According to AM05, Ta4VW [Pmmm] (m/n superlattice, m = 1, n = 1) has a density of states within about 0.4 eV of the Fermi energy of 1.237 states/eV per atom. According to r2SCAN, AuGaS2 [I-42d] has a cell volume per atom of 21.1 Å³ per atom. According to r2SCAN, La2VWN4 [Pmmm] (m/n superlattice, m = 3, n = 3) has an average distance from V to its 4 nearest neighbors of 1.980 Å. At the PBEsol level, BaSe2Te [P-421m] shows a cell volume per atom of 28.0 Å³ per atom.